Computed values

O2(ads) → 2 O(ads) on mixed-terminated (Al/Co) CoAl(110); r²SCAN+rVV10//rev-vdW-DF2 (remark: the same calculation in rev-vdW-DF2 missed its lab check; it probably has a faster way to split; the slab's lower magnetic state isn't used); activation barrier from the adsorbed reactant 0.09 eV; energy of the transition state relative to the gas-phase reactant -2.07 eV
CH2* ⟶ CH* + H* at the Si-terminated (011) facet of IrSi (lattice constants b < a < c); optB88-vdW//rev-vdW-DF2 (remark: the same calculation in rev-vdW-DF2 missed its lab check); activation barrier from the adsorbed reactant 1.28 eV